Li2PtAl [F-43m], (331) slab / r²SCAN / surface energy σ 1.05 J/m2
LiMgTa4O12 [Pmmm], (100) slab / r²SCAN / surface energy σ 1.02 J/m2
Ba2Pd2Cd [Immm], (112) slab / r²SCAN / surface energy σ 0.50 J/m2
LaIr3B2 [P6/mmm], (10-11) slab / r2SCAN+rVV10 / surface energy σ 1.90 J/m2
NiAs-type TiSe, (10-12) slab / PBE / surface energy σ 0.74 J/m2
PdTlPb [F-43m], (331) slab / r2SCAN+rVV10 / surface energy σ 0.77 J/m2
cubic CaAuBi, (110) slab / r²SCAN / surface energy σ 0.70 J/m2
HfSi2 [Cmmm], (100) slab / r²SCAN / surface energy σ 1.49 J/m2
YGeBr2Cl3 [P21/m], (012) slab / r2SCAN+D4 / surface energy σ 0.17 J/m2
YSnGe [Cmcm], (010) surface / r²SCAN / surface energy σ 0.99 J/m2
NiFe2As2Te4 [P21/c], (100) surface, no spin / r2SCAN+rVV10 / surface energy σ 0.63 J/m2
Heusler Au2ZrIn, (110) slab / r²SCAN / surface energy σ 1.14 J/m2
ThCoSi [P4/nmm], (001) slab / r2SCAN+rVV10 / surface energy σ 0.89 J/m2
MgAu9 [P-3m1], (20-21) surface / r²SCAN / surface energy σ 0.88 J/m2
LaRe3B2 [P6/mmm], (10-10) surface / PBE / surface energy σ 1.94 J/m2
CaNi2Ga [Fm-3m], (110) slab, non-spin-polarized / r²SCAN / surface energy σ 0.39 J/m2
Cs2Pt4AuP2 [Cmmm], (010) surface / r2SCAN+rVV10 / surface energy σ 0.49 J/m2
La2CuGaSi [Imm2], (011) slab / r²SCAN / surface energy σ 0.88 J/m2
SrNi2Sb2 [I4/mmm], (105) slab, non-spin-polarized / r2SCAN+rVV10 / surface energy σ 0.82 J/m2
Tm2AlSi2 [Immm], (110) slab / r²SCAN / surface energy σ 1.35 J/m2
NaHf4P5 [C2/m], (31-2) slab / r²SCAN / surface energy σ 0.75 J/m2
RbPt2Ge2 [I4/mmm], (001) slab / PBE / surface energy σ 0.26 J/m2
ZrIr4PtAl2 [P4/mmm], (113) slab / r²SCAN / surface energy σ 2.54 J/m2
CsCuH2S2 [P21/c], (111) surface / r2SCAN+rVV10 / surface energy σ 0.17 J/m2